Simulation summary

α-quartz SiO₂ [P3₂21, trigonal], vanadium substituting for Si, charge 0, spin 1/2, about C2 symmetry, nucleus: O with 1 Si at 1.61 Å and 1 V at 1.77 Å, 1.77 Å from the atom with the most spin, mean of 2 alike
functional: PBEsol on HSE06 geometries
Fermi contact hyperfine coupling a_iso of ¹⁷O: 5.54 MHz
¹⁷O anisotropic HFCC A_aniso (A∥ = A_iso + 2A_aniso): -6.12 MHz
¹⁷O nuclear quadrupole coupling e²Qq/h: -3.28 MHz
∫(ρ↑ − ρ↓) dV over the atom's Voronoi cell: 0.028 electrons

bare Co(0001), Si atom (in SiH3; bonded to 3 H, and to 3 Co of the surface) of reacted SiH4 (split into SiH3 (on Co) and H (on Co)), coverage 1.19 per nm²
functional: PBEsol ΔSCF on r²SCAN+rVV10 geometries
remark: not checked against measurements; other products may be lower
EB(Si 2p3/2) + Φ(adsorbate-free surface) − EB(Si 2p3/2 of Si bonded to 4 H in gas-phase SiH₄): -2.24 eV

ferroelectric o-phase (Pca21) Hf₀.₅Zr₀.₅O₂ (001) layer between two grounded Mo (110) contacts, tFE = 6 cation layers, cation-ordered, Mo (bcc) strained to the FE, abrupt interfaces, single domain, P referenced to Fm-3m fluorite
functional: TASK on r²SCAN+rVV10 geometries
remark: the same calculation in r2SCAN+rVV10 missed its lab check; the film is so thin that its interfaces distort its middle; includes any change in the interface's bonding
ferroelectric modulation of the electron barrier height (polarisation away from minus towards the electrode): 0.15 eV

3C-SiC, Pt substituting for Si, in the q = +2 charge state
functional: HSE06 (partly with r²SCAN force constants) + T-matrix
remark: not checked against measurements; the defect's scattering is probably a little low; a weak resonance can come from the cell's size; from a small supercell, whose images affect the defect strongly
phonon-scattering resonance frequency f_res: 3.4 THz

monoclinic P21/c ZrO₂ with 3.12% cation-site Ca doping and 1.56% of O sites vacant for charge compensation, coherent with the (001) plane of the polar phase at -1% biaxial strain, in its own most stable orientation, one SQS supercell (Zr₃₁CaO₆₃)
functional: r²SCAN+rVV10
effective coordination number of calcium: 5.9
mean bond length at Ca sites: 2.263 Å
effective coordination number of zirconium: 6.6
mean bond length at Zr sites: 2.129 Å
effective coordination number of oxygen: 3.4
mean bond length at O sites: 2.131 Å

zinc-blende GeSi [F-43m], Sb on Ge's site, ordered model, charge +1
functional: r2SCAN
on-site IFC of Sb (isotropic): 12.3 eV/Å²

wurtzite GaN with 2.08% B on the cation sublattice, fully relaxed, one Ga₄₇BN₄₈ SQS, uniform switching through the layered hexagonal (P6_3/mmc) structure
functional: HSE06 on r²SCAN+rVV10 geometries
remark: not checked against measurements
energy barrier for polarization reversal: 479.5 meV per formula unit

gaseous BF3, 10 Pa in N₂ diluent (100 Pa)
functional: unimolecular rate theory on PBE0-D3(BJ)
remark: the same calculation in ωB97M-V missed its lab check on main-group rates
decadic logarithm of the maximum total rate coefficient for single-step unimolecular decomposition in s⁻¹ at 100 °C: -82.4
decadic logarithm of the maximum total rate coefficient for single-step unimolecular decomposition in s⁻¹ at 200 °C: -62.2
decadic logarithm of the maximum total rate coefficient for single-step unimolecular decomposition in s⁻¹ at 300 °C: -49.1
decadic logarithm of the maximum total rate coefficient for single-step unimolecular decomposition in s⁻¹ at 400 °C: -39.9